an extra Hf atom in amorphous Ti35Al15N50, relaxed from the largest voids, mean over sites; PBEsol on r²SCAN geometries (remark: the same calculation in r2SCAN missed its lab check; a learned potential made the glass; other atoms move most in some hops; an estimate, as the glass settled further at some sites; single hops understate the barrier to diffusion); E<sub>sol</sub> at the saddle point of the easiest hop, referenced to bulk Hf 0.32 eV
m-hafnium oxide, Nb-N pair (Nb<sub>Hf</sub>–N<sub>O</sub>), charge +1, spin 1/2, on the O site with 3 Hf at a mean 2.08 Å, about C1 symmetry, nucleus: N with 1 Nb at 2.01 Å and 2 Hf at 2.17 to 2.23 Å, part of the defect and with the most spin; HSE06 (remark: this charge is never the stable one); smallest-magnitude principal value of the ¹⁴N hyperfine tensor -17.0 MHz; ¹⁴N HFC principal value A<sub>ii</sub> (second largest in magnitude) -17.3 MHz; principal ¹⁴N hyperfine coupling constant of largest magnitude 91.3 MHz; core polarisation term of the ¹⁴N isotropic HFCC -37.1 MHz
SiCl<sub>4</sub> adsorbed on a silicon-terminated Mo<sub>3</sub>Si(110) slab precovered with 4.4 chlorine atoms per nm², in-plane cell area 1.35 nm²; r²SCAN+rVV10//rev-vdW-DF2 (remark: the same calculation in rev-vdW-DF2 missed its lab check on clean surfaces); ΔE<sub>ads</sub> (negative for stable adsorption) -0.58 eV
adsorbate-free AlAs(001)-c(4×4)β, reaction PH3(g) → PH2* + H* (dissociative adsorption) at the two atoms of one dimer (bare As and bare As), the block's centre dimer, cell area 1.28 nm²; RPBE//r²SCAN+rVV10 (remark: r2SCAN+rVV10 missed its lab check on barriers; other bonds change too); activation energy of the backward reaction 0.57 eV
Ir(111) with a (2×2) O adlayer at quarter-monolayer coverage in fcc hollows, band of the antisymmetric C-H stretch of CH2 bonded to C and Ir (one mode per cell) at the reacting site after the step Pt(MeCp)Me3 → C9H15Pt* + H* (Pt(MeCp)Me3 dissociates at a C-H bond of the ring's methyl), in-plane cell area of 1.0 nm²; rev-vdW-DF2 (remark: not checked against measurements; the product may have lower forms); absolute IR intensity A per cell (E-field perpendicular to the surface) 1.7 km/mol
Ni<sub>3</sub>Si (trinickel silicide) (space group Pm-3m), L1_2 structure, uniaxial tension along [111], all other stress components relaxed; r2SCAN (remark: past the first instability in r2SCAN); relative change in volume ΔV/V<sub>0</sub> under 10% tensile strain 6.1 %; relative change in volume ΔV/V<sub>0</sub> under 12.5% tensile strain 7.8 %; relative change in volume ΔV/V<sub>0</sub> under 15% tensile strain 9.6 %; relative change in volume ΔV/V<sub>0</sub> under 17.5% tensile strain 11.3 %; relative change in volume ΔV/V<sub>0</sub> under 20% tensile strain 13.2 %; relative change in volume ΔV/V<sub>0</sub> under 22.5% tensile strain 15.0 %
zinc-blende cadmium telluride, Ag-on-Cd substitution (Ag<sub>Cd</sub>), total magnetization (μB): 1 for q = 0, 0 for q = -1; DD-r²SCAN (remark: from an extrapolated curve; such barriers missed their lab check, and real ones can be far lower); classical h⁺ capture barrier (CCD curve crossing, q<sub>initial</sub> = -1) 0.15 eV; activation barrier for capture of a hole at charge -1, Marcus model 0.11 eV
hafnon (hafnium silicate), Si on the Hf site (Si<sub>Hf</sub>), total magnetization (μB): 0 for q = 0, 1 for q = -1; r2SCAN (remark: this method missed its lab check); charge-state transition level (-1/0) referenced to the VBM 4.32 eV; charge-state transition level (-1/0) under the CBM 1.67 eV
Ge(111) surface with each topmost Ge atom bonded to one H atom, etch step (*Ge)GeH2Cl + HF(g) → *GeH + GeH2ClF(g) (HF breaking the last Ge-Ge back bond), simulation cell of 1.25 nm²; r²SCAN+rVV10; change in outward dipole moment per cell from the initial surface to the transition state -0.06 e Å; TS Hirshfeld charge (reacting F atom) -0.13 e; TS Hirshfeld charge (reacting H atom) 0.07 e; Δμ<sub>⊥</sub> per cell (outward positive, post-step minus pre-step surface, any gas product gone) 0.17 e Å
InGaZnO<sub>4</sub> (amorphous, surface OH: 6.9 nm⁻²), band of the skeletal bend at Ga bonded to five O (mixed with the bend of OH bonded to Ga and In; Ga-O stretch of O bonded to two Ga and Zn; one mode per cell) at the reacting site after the step O-GaMe2* + H2O → O-GaMe(OH)* + CH4 (earlier: GaMe3 binds at O-H and loses Me as CH4), in-plane cell area of 1.2 nm²; PBEsol (remark: such values missed their lab check in r2SCAN+rVV10; one small patch, and a learned potential made the glass; the product may have lower forms); harmonic frequency 751 cm-1
wurtzite gallium nitride (space group P6<sub>3</sub>mc), Mo-on-Ga substitution (Mo<sub>Ga</sub>), charge +1, spin 1, about C3v symmetry, nucleus: Mo with 4 N at 1.97 to 2.02 Å, part of the defect and with the most spin; HSE06; ∫(ρ↑ − ρ↓) dV over the atom's Voronoi cell 1.566 electrons; net s-electron spin within the atom's projector augmented-wave sphere 0.008 electrons; net p-electron spin within the atom's projector augmented-wave sphere -0.006 electrons; atomic d spin population ρ<sub>d</sub> (PAW sphere) 1.403 electrons
luzonite Ga<sub>0.75</sub>Al<sub>0.25</sub>As (space group P-43m), Cl-on-As substitution (Cl<sub>As</sub>), ordered alloy; r²SCAN with HSE06 band edges; highest stable charge state 2 e; lowest thermodynamically stable charge state 0.00 e